LaSi2 (P6/mmm)
functional: r2SCAN
bulk modulus B_0: 82 GPa

W3Si4 (I4/mmm)
functional: LDA
bulk modulus B_0: 254 GPa

Y2MnAl3 (R-3m)
functional: r2SCAN
bulk modulus B_0: 79 GPa

NbSeBr3 (P2/c)
functional: r2SCAN+rVV10
bulk modulus B_0: 17 GPa

InSb2Se3 (C2/m)
functional: r2SCAN+rVV10
bulk modulus B_0: 24 GPa

Ta2Ge (I4/mcm)
functional: r2SCAN
bulk modulus B_0: 215 GPa

HgIn6Te4 (P-1)
functional: r2SCAN+rVV10
bulk modulus B_0: 36 GPa

PdAg2S (Cmcm)
functional: r2SCAN
bulk modulus B_0: 84 GPa

zeta-Nb2O5
functional: r2SCAN
bulk modulus B_0: 122 GPa

Sc6MnSb2 (P-62m)
functional: r2SCAN
bulk modulus B_0: 68 GPa

NiIrP (Pnma)
functional: r2SCAN
bulk modulus B_0: 229 GPa

ordered Ba0.5Ca0.5Nb2N4 (P-31m)
functional: r2SCAN
bulk modulus B_0: 95 GPa